When a germanium dangling bond back-bonded to three O atoms with an H atom added, near the interface of GeO2 on germanium(110) (2.0 angstroms inside the GeO2 (amorphous) from interface 2) is calculated with HSE06 (remark: one site in one model; a lower structure may be missing; its rebonding leaves an atom further out short of a bond; not checked against measurements), the binding energy (positive if bound) relative to interstitial H 5.6 Å into the amorphous GeO2 (Fermi level at the CBM of Ge) is 1.60 eV.